Within r2SCAN+rVV10, Sc2S3 (C2/m) is found to have a shear elastic modulus of 45 GPa and a modulus of elasticity in tension of 109 GPa.
Sn4FeLa2 (Amm2) was studied in DFT-r2SCAN, where its shear elastic modulus equals 35 GPa and its modulus of elasticity in tension equals 88 GPa.
Within r2SCAN+rVV10, Mg3TeS2 (Cmc2_1) is found to have a shear elastic modulus of 17 GPa and a modulus of elasticity in tension of 47 GPa.
Within DFT-r2SCAN, RuYO4 (P2/c) is found to have a shear elastic modulus of 71 GPa and a modulus of elasticity in tension of 183 GPa.
Hf15BaO31 (P1) was studied in DFT-r2SCAN, where its shear elastic modulus equals 84 GPa and its modulus of elasticity in tension equals 220 GPa.
Within r2SCAN+U, Mo2O3 (Ia-3) is found to have a shear elastic modulus of 60 GPa and a modulus of elasticity in tension of 162 GPa.
Zr2Co2YLi3N6 (Cm) was studied in DFT-r2SCAN, where its shear elastic modulus equals 100 GPa and its modulus of elasticity in tension equals 245 GPa.
Within DFT-r2SCAN, VTaC (P3m1) is found to have a shear elastic modulus of 126 GPa and a modulus of elasticity in tension of 323 GPa.